Simulation summary

As2 Ca1 Cu2 Sr1 [P-3m1] (+1.5% uniaxial strain along [0001]) was studied in LDA, where its theoretical band gap equals 0.00 eV.

Within evGW0@r²SCAN, C2 F6 O1 [P2_1/m] is found to have a theoretical band gap of 10.49 eV.

Cd1 Pb2 S3 [I4/mmm] (+1.5% biaxial strain in the (110) plane) was studied in AM05, where its theoretical band gap equals 0.26 eV.

Ba1 Pd2 S4 [P2_1/m] (-0.8% biaxial strain in the (001) plane) was studied in PBE0-1/3, where its theoretical band gap equals 3.09 eV.

Ba1 Ca1 O6 Ti2 [Amm2] was studied in r²SCAN, where its theoretical band gap equals 2.50 eV.

Within r²SCAN+rVV10, Al4 Ga1 In1 Se6 [Cm] is found to have a theoretical band gap of 1.98 eV.

Ag4 Cu10 Ni1 Pt1 [Pm] (-3% uniaxial strain along [001]) was studied in r²SCAN, where its theoretical band gap equals 0.00 eV.

Within HISS, C2 N2 S2 Se1 [Pnma] (+2.4% biaxial strain in the (001) plane) is found to have a theoretical band gap of 3.71 eV.